Simulation summary

| Compound | Symmetry | System | Method | Result |
|---|---|---|---|---|
| Sr5Si2As | I4/mcm, No. 140 | - | HSE06 hybrid DFT | density of states N(E) averaged over approximately E_F ± 0.4 eV 0.252 states/eV per atom |
| Y3Ir | Pnma | - | DFT (PBEsol) | density of states N(E) averaged over approximately E_F ± 0.4 eV 1.031 states/eV per atom |
| Sc2SbTe | P4/mmm, No. 123 | substitutional selenium on the tellurium site (Se(Te)), sublattice concentration 1/8 | vdW-DF3-opt2 | density of states N(E) averaged over approximately E_F ± 0.4 eV 0.511 states/eV per atom |
| Li3Na5 | Im-3m, No. 229 | - | AM05 | density of states N(E) averaged over approximately E_F ± 0.4 eV 0.461 states/eV per atom; highest Γ-point phonon frequency of the simulation cell 204.9 cm^-1; ΔH_mix from the Im-3m end members Na and Li 44.73 meV per atom |
| Mo4W4Si12GeC19 | R3m, No. 160 | - | HSE06 hybrid DFT | density of states N(E) averaged over approximately E_F ± 0.4 eV 0.285 states/eV per atom |
| PtCa2Ge3 | P6/mmm, No. 191 | substitutional silicon on the germanium site (Si(Ge)), sublattice concentration 1/12 | r2SCAN meta-GGA | density of states N(E) averaged over approximately E_F ± 0.4 eV 0.246 states/eV per atom |
| CaMg2Au2 | I4/mmm | - | DFT (PBEsol) | density of states N(E) averaged over approximately E_F ± 0.4 eV 0.440 states/eV per atom |
| GeSi5C2 | P3m1 | P substituting for C (next to 4 Si), 1 in 8 | r2SCAN meta-GGA | density of states N(E) averaged over approximately E_F ± 0.4 eV 0.170 states/eV per atom |
| BiPdSe | P213, No. 198 | - | r2SCAN meta-GGA | density of states N(E) averaged over approximately E_F ± 0.4 eV 0.393 states/eV per atom |
| HfMoPt4Si6 | Pm | Ge substituting for Si (next to 2 Hf, 2 Mo and 2 Pt), 1 in 12 | HSE12s | density of states N(E) averaged over approximately E_F ± 0.4 eV 0.228 states/eV per atom |
| Al6Ni5Pt | Pmmm, No. 47 | neutral vacancy on the nickel sublattice (V(Ni)) (site 1 of 3), 24-atom simulation cell | DFT-LDA | density of states N(E) averaged over approximately E_F ± 0.4 eV 0.409 states/eV per atom |
| SnSbAs2 | R3m | Bi substituting for Sn, 14.3% Bi | r²SCAN+rVV10 | density of states N(E) averaged over approximately E_F ± 0.4 eV 0.373 states/eV per atom |